Computed values

RPBE//rev-vdW-DF2 run on F* + H₂* → H* + HF* on Mo(111) (remark: only an estimate, as no saddle converged) finished: activation energy relative to the separately adsorbed reactants = 0.67 eV
HSE06 ΔSCF run on SiO2 on Si0.75Ge0.25(001) strained to Si, Si atom (bonded to 2 O at 1.64 to 1.65 Å and 2 Si at 2.36 Å; 5.6 Å from the defect's centre; 0.7 Å into the Si0.75Ge0.25 from the interface) at interstitial H (charge -1; 0.2 Å into the amorphous SiO2 from the interface) in a stack (remark: atoms' shifts narrowly missed their lab check; one small model of the interface; the alloy is an ordered stand-in; the frozen core made Si's shifts 12% too large in test molecules) finished: Si 2p core-level shift (CLS) from the mean binding energy inside the Si₀.₇₅Ge₀.₂₅ in the absence of the defect = 1.69 eV
DFT (LDA) run on wurtzite-structure AlN containing 12.5 at.% boron and 12.5 at.% gadolinium relative to total cations, no applied stress, one SQS realization with cell contents Al₃₆B₆Gd₆N₄₈, uniformly poled (one domain) (remark: not checked against measurements) finished: elastic stiffness C11 = 282 GPa, elastic stiffness C12 = 129 GPa, elastic stiffness C13 = 124 GPa, elastic stiffness C33 = 263 GPa, elastic stiffness C44 = 80 GPa
r2SCAN+rVV10 run on amorphous fluorinated silicon oxide (SiOF) with 7 at.% fluorine (simulation cell Si₃₆F₈O₆₈), reaction Si-F + H2O → Si-OH + HF of one molecule with one Si-F bond, at one 1.58 Å bond picked for a low transition state, with the attacked Si bonded to 1 F and 3 O, and the leaving F to 1 Si, with the molecule beside it, before it reacts (remark: the glass is a bond-switching model) finished: Bader charge on the attacked Si atom = 3.28 e, atoms-in-molecules (AIM) net charge of the leaving fluorine = -0.86 e, Bader charge of the oxygen from the molecule = -1.37 e, AIM charge on the hydrogen atom being transferred = 0.68 e
DFT (LDA) run on wurtzite-structure GaN containing 12.5 at.% calcium and 12.5 at.% titanium relative to total cations, stress-free, Ga₃₆Ca₆Ti₆N₄₈ SQS supercell, one configuration (remark: not checked against measurements) finished: a-axis lattice constant = 3.245 Å, lattice constant c = 5.174 Å
ωB97M-V//ωB97X-D3(BJ) run on dissociative electron attachment to gas-phase BF₃(py) yielding BF₃⁻ and pyridine, py: pyridine (remark: not checked against measurements) finished: thermochemical onset at 0 K = 1.58 eV
B3LYP-D4/C-PCM with no outer waters run on monocation [Ru(C₄H₅NO₄)(H₂O)₃]⁺ in water solution, octahedral, doublet, ligand bound by 1 amine N and 2 carboxyl O; ligand, in any protonation state: iminodiacetate finished: ruthenium–carboxyl oxygen bond length = 1.979 Å, Ru–N_amine bond distance = 2.074 Å, shortest Ru–OH2 bond length = 2.091 Å, longest Ru–O(H2O) bond = 2.151 Å
DFT-r2SCAN run on H_O in the TaN(001)/a-HfO₂/TaN(001) stack, site coordinated to 3 Hf and 1 Ta, 1.7 Å from the electrode's surface plane at interface 1, 8.0×10¹³ cm⁻² (remark: one site in one model; not checked against measurements) finished: E_form (EF = electrode Fermi level, μ referenced to molecular H₂ and O₂) = 5.70 eV
ωB97M-V//ωB97X-D3(BJ) run on gas-phase abstraction Ni(tmeda)Cl2 + CH3 → Ni(CH3N(CH3)CH2CHN(CH3)CH3)Cl2 + CH4, tmeda: tetramethylethylenediamine (remark: spin-contaminated) finished: quantum tunnelling correction factor at 100 °C from the Eckart model for the highest transition state = 11, quantum tunnelling correction factor at 200 °C from the Eckart model for the highest transition state = 4, quantum tunnelling correction factor at 300 °C from the Eckart model for the highest transition state = 2.5, quantum tunnelling correction factor at 400 °C from the Eckart model for the highest transition state = 1.9
r2SCAN+rVV10 run on adsorption system of SiH₃(NiPr₂) on hydroxylated Al₂O₃(0001) (α phase), 15.3 bridging OH nm^-2, not dissociated, surface concentration 0.73E14 cm-2 finished: E_def,surf = 0.01 eV, deformation energy of the adsorbate = 0.01 eV, E_int between the deformed adsorbate and surface = -0.70 eV, dispersion component of the adsorption energy from the nonlocal correlation functional = -0.43 eV
DFT-r2SCAN run on O-vacancy defect in a-In-Ga-Zn-O of metal composition In:Ga:Zn = 1:1:4 (atomic), realization no. 6 of the 156-atom cell, electron chemical potential at the CBM, atomic reference ½O₂ (remark: a learned potential made the glass; not checked against measurements) finished: lowest defect formation energy over all sites, charge state +2 = 2.08 eV, lowest defect formation energy over all sites, charge state 0 = 3.03 eV
scalar-relativistic CCSD(T) run on an isolated pair of neutral V and Zr atoms, lowest electronic state found, relative to the separate atoms (remark: not checked against measurements) finished: interaction potential at an internuclear distance of 0.35 Å = 4282.9 eV, interaction potential at an internuclear distance of 0.4 Å = 2952.3 eV, interaction potential at an internuclear distance of 0.45 Å = 2115.3 eV, interaction potential at an internuclear distance of 0.5 Å = 1555.5 eV, interaction potential at an internuclear distance of 0.6 Å = 883.8 eV, interaction potential at an internuclear distance of 0.7 Å = 521.9 eV
r2SCAN+rVV10 run on β-Si3N4(0001) with 6.0 OH and 6.0 NH per nm², etch step (*N)2(*NH)Si(OH) + HF(g) → (*N)2SiF(OH)···*NH2 (HF adding across the Si-N back bond (to *NH), with a neighbouring group of the surface as the proton's relay), 1.50 nm² cell (remark: this method missed its lab check on barriers; the surface is metastable, as it has a lower form) finished: Ea (from the adsorbed state) = 1.06 eV, ETS (relative to separated reactants) = 0.47 eV, reverse activation energy = 0.15 eV
r2SCAN+rVV10//rev-vdW-DF2 run on H loss from cyclo[C(CH₂)CHCHCHCH]* to the surface, giving cyclo[C(CH)CHCHCHCH]* + H*, on Ir(111) (remark: not checked against measurements) finished: ΔE_rxn (species adsorbed separately) = 0.54 eV
ωB97M-V/SMD//B3LYP-D4 with no outer waters run on [As(C₃H₂O₄)(OH)₄]⁻ anion in water, trigonal bipyramidal, singlet, ligand bound by 1 carboxyl O; ligand, in any protonation state: malonate finished: WBI(As–O_carboxyl) = 0.43, lowest As–OH WBI = 0.70, greatest Wiberg bond index from As to a hydroxido ligand = 0.83
transition-state theory on HSE06-D3(BJ)//r2SCAN+rVV10 run on amorphous Ta₂O₅ film surface with an areal OH density of 4.7/nm², reaction [C2H3O2]* + MoO2Cl2 → Cl* + [C2H3O2]MoO2Cl* at a full inhibitor layer of acetic acid (bound by AcOH + OH* → C2H3O2* + H2O; 3.9 per nm²), A = 1.27 nm², P = 10 Pa (remark: not checked against measurements; a lower path may exist; from a constrained structure, not a true saddle; in the adsorbed product the ligand only bridges to the surface; one patch of a glass that a learned potential made; the reference layer relaxed to a lower form; the slab has a lower form; the top may be a constrained point on the way into the layer; with estimated vibrations) finished: log10(k_−1/s⁻¹) for the reverse step at 400 °C = 12.6
LAK on r2SCAN geometries run on non-crystalline InGaZnO₄ formed by cooling at 270 kelvin per picosecond, O atom (bonded to 1 In, 1 Ga and 1 Zn; 3.90 Å from the defect) at interstitial H (charge -1; as a hydroxyl; nearest metals Zn at 2.6 Å, In at 2.6 Å, In at 2.7 Å, Ga at 3.0 Å and In at 3.4 Å) (remark: such values missed their lab check; a learned potential made the glass; metals trap two of the electrons, and in HSE06 such forms are almost never as stable as charge +1) finished: C_Q(¹⁷O) = 4.70 MHz
HSE06 (relaxed in HSE06) run on N₂ interstitial in amorphous In-Zn oxide with a cation ratio of In:Zn = 1:3, relative to N₂ gas with EF at the conduction band minimum, for a void-adjacent site whose q = 0 configuration is N₂ bound end-on to Zn at 2.50 Å, distal N not metal-bound (remark: a learned potential made the glass; not checked against measurements; without dispersion; one site in one model) finished: ΔEf (charge 0) = 1.43 eV
CCSD(T)//ωB97X-D3(BJ) run on gas-phase dissociative electron attachment e⁻ + SiEt2Cl2 → SiEt2Cl⁻ + Cl (remark: not checked against measurements) finished: thermochemical onset at 0 K = 3.30 eV
r2SCAN+rVV10 run on otherwise H-covered 4H-SiC(0001) with bilayer steps, reaction C2H2(g) → C2H2* (addition to dangling bonds; one C atom bonds to each site) at two neighbouring atoms of a step's edge (bare C and bare C), 2.62 nm² cell (remark: not checked against measurements) finished: adsorption energy prior to reaction, negative for binding = -0.20 eV, reaction energy relative to the separated reactants = -3.97 eV
DFT (LDA) run on monoclinic (P21/c) Hf0.5Zr0.5O2, clamped to the polar phase's (111) plane at +1% biaxial strain, in its own lowest orientation, one quasi-random Hf16Zr16O64 cell (remark: not checked against measurements) finished: film energy relative to the polar orthorhombic phase (Pca2_1) film = 20.7 meV per formula unit
scalar-relativistic r2SCAN run on neutral P atom interacting with a neutral Nb atom in vacuum, lowest electronic state identified finished: HOMO level at 1.1 Å separation = -2.94 eV, HOMO level at 1.2 Å separation = -3.61 eV, HOMO level at 1.3 Å separation = -3.56 eV, HOMO level at 1.4 Å separation = -3.97 eV, HOMO level at 1.5 Å separation = -3.97 eV, HOMO level at 1.6 Å separation = -4.23 eV
ωB97M-V without VV10//ωB97X-D3(BJ) run on gaseous AlMe(iPr), name: isopropyl(methyl)aluminium finished: permanent dipole moment (PDM) = 0.33 D
HSE06+rVV10 on r2SCAN+rVV10 geometries run on one Mo atom on free-standing monolayer 1H-MoS₂ with one S vacancy in the top face, under 2% biaxial tensile strain (remark: not checked against measurements; the top is a crossing of two electronic states) finished: crossing barrier from the upper face to the lower face, with the landed adatom as initial state = 2.82 eV, bottom-to-top penetration barrier (Eb) from the as-landed adsorbed state = 0.99 eV